Simulation summary

| Compound | System | Theory | Remark | net unpaired spin inside the atomic Voronoi polyhedron [electrons] |
|---|---|---|---|---|
| Si | Si interstitial, charge +1, spin 1/2, about C3v symmetry, nucleus: Si with 4 Si at 2.38 to 2.39 Å, 2.79 Å from the atom with the most spin | PBEsol on HSE06 geometries | this charge is never the stable one | 0.014 |